DFT results

At the transition-state theory on HSE06-D3(BJ)//r2SCAN+rVV10 level, the reaction H2Se(g) → SeH* + H* (dissociative adsorption) at the two atoms of one dimer (bare Si and bare Si) on otherwise Cl-covered Si(001) with a (2×1) reconstruction (surface cell area 2.36 nm²) (remark: r2SCAN+rVV10 missed its lab check on barriers) shows a log10 of the rate constant in s⁻¹ from the adsorbed state at 400 °C of 11.6, a log10 of the rate constant in s⁻¹ from the adsorbed state at 600 °C of 11.8, a log10 of the rate constant in s⁻¹ from the adsorbed state at 800 °C of 12.0 and a log10 of the rate constant in s⁻¹ from the adsorbed state at 1000 °C of 12.1.
According to transition-state theory on rev-vdW-DF2//r2SCAN+rVV10, the reaction Si2H6(g) → Si2H5* + H* (dissociative adsorption) at the two atoms of one dimer (bare Ge and bare Ge) on otherwise H-covered Si(001) with a (2×1) reconstruction (surface cell area 2.36 nm²) (remark: r2SCAN+rVV10 missed its lab check on barriers) has a log10 of the rate constant in s⁻¹ from the adsorbed state at 800 °C of 9.9 and a log10 of the rate constant in s⁻¹ from the adsorbed state at 1000 °C of 10.2.
According to transition-state theory on HSE06-D3(BJ)//r2SCAN+rVV10, the reaction N-Hf(NH2)2(NEtMe)* + NH3 → N-Hf(NH2)3* + HNEtMe (co-reactant's ligand exchange; following N-H* + Hf(NEtMe)4 → N-Hf(NEtMe)3* + HNEtMe and then N-Hf(NEtMe)3* + NH3 → N-Hf(NH2)(NEtMe)2* + HNEtMe and then N-Hf(NH2)(NEtMe)2* + NH3 → N-Hf(NH2)2(NEtMe)* + HNEtMe; the grafted Hf is bonded to one NH and one NH2 of the surface) on β-Si3N4 (0001) surface with NH2 and NH densities of 6.0 and 6.0 nm⁻², respectively (surface cell area 1.50 nm²) (remark: r2SCAN+rVV10 missed its lab check on barriers) has a log10 of the rate constant in s⁻¹ from the adsorbed state at 300 °C of 6.4 and a log10 of the rate constant in s⁻¹ from the adsorbed state at 400 °C of 7.3.
At the transition-state theory on r2SCAN+rVV10 level, the reaction O-H* + O-Hf(NEt2)3* → (O)2Hf(NEt2)2* + HNEt2 (later ligand exchange; following O-H* + Hf(NEt2)4 → O-Hf(NEt2)3* + HNEt2; the grafted Hf is bonded to one O of the surface) on amorphous SiO2 with 4.1 OH per nm² (1.45 nm² cell) (remark: this method missed its lab check on barriers; may be largely strain; one patch of a glass that a learned potential made) shows a base-10 logarithm of the barrier-crossing rate constant in s⁻¹ at 100 °C of 11.7, a base-10 logarithm of the barrier-crossing rate constant in s⁻¹ at 200 °C of 11.9, a base-10 logarithm of the barrier-crossing rate constant in s⁻¹ at 300 °C of 12.0 and a base-10 logarithm of the barrier-crossing rate constant in s⁻¹ at 400 °C of 12.1.
At the transition-state theory on HSE06-D3(BJ)//r2SCAN+rVV10 level, the reaction BH3(g) → BH2* + H* (dissociative adsorption) at the two atoms of one dimer (bare Ge and bare Ge) on clean Ge(001)-(2×1) under −3.0% biaxial strain (surface cell area 2.41 nm²) (remark: r2SCAN+rVV10 missed its lab check on barriers) shows a log10 of the rate constant in s⁻¹ from the adsorbed state at 300 °C of 12.0, a log10 of the rate constant in s⁻¹ from the adsorbed state at 400 °C of 12.2 and a log10 of the rate constant in s⁻¹ from the adsorbed state at 500 °C of 12.3.